First-principles data

Compound  Space group  Case  Theory  Remark  Result  lab value
monoclinic Y4GaScN6  C2/m, monoclinic  -  HSE06 hybrid DFT  -  theoretical band gap 1.56 eV  -
tetragonal FeGa5  I4/mcm, tetragonal  -  PET-OMat-S (machine-learned potential)  -  lowest optical phonon at the zone centre (negative if imaginary) 35.71 cm⁻¹  -
trigonal Hf4Si2CN  P-3m1, trigonal  -  revTPSS  -  volume 14.9 Å³/atom  -
monoclinic C6H4BCl3N2Se  C2/m, monoclinic  -  rVV10  doubtful  hole mass (harmonic mean over directions) 2.356 m_e  -
orthorhombic YAsTe  Pnma, orthorhombic  shear strain of +4.5% between the [001] and [100] directions  DFT (PBEsol)  -  theoretical band gap 0.00 eV  -
orthorhombic Sr2PdPt5Al4  Cmmm, orthorhombic  -  DFT (PBEsol)  -  density 10.50 g/cm³; mean distance to the nearest neighbour 2.662 Å; lattice constant a 5.641 Å; lattice constant b 9.792 Å; lattice constant c 7.816 Å; mean distance from the Sr site to its 20 nearest neighbours 3.429 Å  -
tetragonal Cs2Sr2PAs  P4mm, tetragonal  (001) biaxial strain, ε = -2.25%  PBE0  -  theoretical smallest direct gap 2.625 eV  -
tetragonal LaLuN2  P4/mmm, tetragonal  -  PET-OMat-S (machine-learned potential)  -  formation energy -1.49 eV/atom  -
La4As2SSe2  C2/m  -  r2SCAN meta-GGA  -  shortest distance from S to its first shell of neighbours 2.841 Å; longest distance from S to its first shell of neighbours 2.841 Å  -
monoclinic Mo4ReS9Te  Cm, monoclinic  (001) biaxial strain, ε = -2.4%  rVV10  -  volume 19.0 Å³/atom  -
gallium(III) antimonide  -  -  SCAN  doubtful: the gap is so narrow that the bands may be crossed or inverted  theoretical smallest direct gap 0.084 eV  band gap 0.72 eV (sphalerite)
tetragonal MoCo2Ti  I4/mmm, tetragonal  P = 2.5 GPa  DFT (PBEsol)  -  volume 12.3 Å³/atom  -
cadmium germanium diphosphide chalcopyrite  -  -  HLE17  -  onset of strong absorption (10 per μm) 2.114 eV; reflectance at 589 nm 36.40 %; refractive index at 589 nm 3.990; extinction coefficient at 589 nm 0.443; refractive index at 193 nm 1.645; extinction coefficient at 193 nm 2.321  refractive index 3.15 (chalcopyrite, at 10600 nm)
monoclinic Zr4Ti4CuAg3  Cm, monoclinic  (010) biaxial strain, ε = +1.5%  DFT (PBEsol)  -  theoretical band gap 0.00 eV  -
orthorhombic ordered PbS0.75Te0.25  Amm2, orthorhombic  -  PET-MAD-S 1.6 (machine-learned potential)  -  volume 29.2 Å³/atom  -
cubic BaZrIrAl  F-43m, cubic  -  HSEsol  -  volume 19.9 Å³/atom  -